DFT results

monoclinic HfO2, C at an interstitial site (C_i), overall spin moment 1 μB when the defect charge is +3, 0 μB when it is +2, metastable arrangement when it is +3
functional: HSE06 + one-dimensional multiphonon theory
remark: one charge is never the lowest (negative U); the host also self-traps holes; the repulsion is overstated; such values missed their lab check badly, and real capture can be far faster
direct NMP hole capture cross section, 300 K, charge state +2: 2.4e-20 cm²
direct NMP hole capture cross section, 150 K, charge state +2: 5.2e-22 cm²
direct NMP hole capture cross section, 450 K, charge state +2: 1.5e-19 cm²
hole capture coefficient C_p at room temperature by direct multiphonon capture, initial charge state +2: 1.6e-13 cm³/s
E_a of the hole-capture cross-section σ_p(T) around 300 K (initial charge state q = +2): 0.13 eV

hexagonal GaN, As substitutional on N neighboring a Ga vacancy (AsN–VGa), net spin moment: 0 μB for charge -1, 1 μB for charge -2
functional: r²SCAN + one-dimensional multiphonon theory with HSE06 coupling
remark: the same atoms are lower as another defect; one charge is never the lowest (negative U); other routes probably dominate; such values missed their lab check badly, and real capture can be far faster
direct NMP hole capture cross section, 300 K, charge state -2: 1.2e-23 cm²

InGaZnO4 (P2/m), vacancy of O, with its cations ordered, on the O site with 3 In + 1 Zn neighbours at a mean 2.12 Å, net spin 0 μB at charge +2 and 1 μB at charge +1, in a metastable form at charge +2
functional: DD-r²SCAN + one-dimensional multiphonon theory with HSE06 coupling
remark: one charge is never the lowest (negative U); from an extrapolated curve; near or past the s-wave limit, so it only shows fast capture; such values missed their lab check badly, and real capture can be far faster
direct multiphonon electron capture cross-section at room temperature, charge state +2: 6e-12 cm²

β-Si3N4, N vacancy (VN), N site, CN = 3 (Si), d_avg = 1.74 Å, M = 1 μB (q = 0), 0 μB (q = -1), metastable at q = 0
functional: HISS + one-dimensional multiphonon theory with HSE06 coupling
remark: other routes probably dominate; such values missed their lab check badly, and real capture can be far faster
direct NMP hole capture cross section, 300 K, charge state -1: 3.9e-23 cm²

diamond cubic Si, substitutional Mn impurity (MnSi), net spin moment: 2 μB for charge +1, 3 μB for charge 0
functional: DD-r²SCAN + one-dimensional multiphonon theory with HSE06 coupling
remark: may be a broken-symmetry spin state; from an extrapolated curve; such values missed their lab check badly, and real capture can be far faster
direct NMP hole capture cross section, 300 K, charge state 0: 2.9e-15 cm²

4H-SiC (P6_3mc), B at an interstitial site (B_i), overall spin moment 0 μB when the defect charge is +3, 1 μB when it is +2, metastable arrangement when it is +2
functional: r²SCAN + one-dimensional multiphonon theory with HSE06 coupling
remark: one vibration describes it poorly; from an extrapolated curve; near or past the s-wave limit, so it only shows fast capture; such values missed their lab check badly, and real capture can be far faster
direct multiphonon electron capture cross-section at room temperature, charge state +3: 4.9e-13 cm²

alpha-Al2O3 (R-3c), Pd on Al's site, net spin 1 μB at charge 0 and 2 μB at charge -1
functional: HSE06 + one-dimensional multiphonon theory
remark: the carrier changes its orbital on the way; from an extrapolated curve; other routes probably dominate; such values missed their lab check badly, and real capture can be far faster
direct NMP hole capture cross section, 300 K, charge state -1: 6.1e-22 cm²
direct NMP hole capture cross section, 150 K, charge state -1: 3.6e-22 cm²
direct NMP hole capture cross section, 450 K, charge state -1: 2.4e-21 cm²
hole capture coefficient C_p at room temperature by direct multiphonon capture, initial charge state -1: 4.9e-15 cm³/s
E_a of the hole-capture cross-section σ_p(T) around 300 K (initial charge state q = -1): 0.06 eV